DFT results

Pt₃NiAl₄ in P4/mmm | GAM | density of states within about 0.4 eV of the Fermi level: 0.402 states/eV per atom
Sr3MgAg8 in Cm | PBEsol | density of states within about 0.4 eV of the Fermi level: 0.506 states/eV per atom
MnSb₂ in Pa3̄, (1 1 1) facet, 7.5 Å film | r2SCAN | density of states within about 0.4 eV of the Fermi level: 0.504 states/eV per atom | spin polarisation near the Fermi level: -1.47 % | largest spin moment on one atom: 4.018 μB
NiIn₆ in P4/mmm, Cd-on-In substitution (site 3 of 3), 1 in 24 | r²SCAN+SOC | density of states within about 0.4 eV of the Fermi level: 0.479 states/eV per atom
delta-MoN in P6₃mc, Sc-on-Mo substitution (site 1 of 2), 1 in 16 | PBEsol | density of states within about 0.4 eV of the Fermi level: 0.451 states/eV per atom
Ba₂SrGa in P4/mmm, La-on-Ba substitution, 1 in 16 | vdW-DF | density of states within about 0.4 eV of the Fermi level: 1.065 states/eV per atom
MoSiC2 in P-4m2 | PBEsol | density of states within about 0.4 eV of the Fermi level: 0.635 states/eV per atom | shear modulus (Hill average): 65.62 GPa | Young's modulus (Hill average): 178.8 GPa | elastic constant C11: 337.1 GPa | elastic constant C12: 113.7 GPa | elastic constant C13: 178.0 GPa
LaYP₂ in R3̄m, Se-on-P substitution, 12.5% Se | PBEsol+SOC | density of states within about 0.4 eV of the Fermi level: 0.172 states/eV per atom
BaInP in Pnma | GAM | density of states within about 0.4 eV of the Fermi level: 0.183 states/eV per atom
TiPt3S3Te5 in Cm | rev-vdW-DF2 | density of states within about 0.4 eV of the Fermi level: 0.312 states/eV per atom
AlB2-type NbB₂ | PBEsol | density of states within about 0.4 eV of the Fermi level: 0.336 states/eV per atom
SrPd₃P in C2/m | HSE06 | density of states within about 0.4 eV of the Fermi level: 0.335 states/eV per atom